Computed values

When a surface O atom (bonded to 2 Si; 2.8 Å below the adsorbate-free surface's top heavy atom) beside reacted Cl2 (split into CH3Cl (with CH3 from the slab, with no bond to the surface) and Cl (on Si)) on CH$_3$-terminated amorphous SiO$_2$ (4.1 Si-CH$_3$ nm⁻²) (0.69 nm⁻² coverage) is calculated with PBEsol ΔSCF on r²SCAN+rVV10 geometries (remark: its lab check passed, but had no case like this; one small patch, and a learned potential made the glass; other products may be lower), the oxygen 1s ionisation energy referred to the adsorbate-free surface's vacuum level after calibration against a single measured line is 537.35 eV and the ΔBE(O 1s) vs. the substrate peak is 0.05 eV.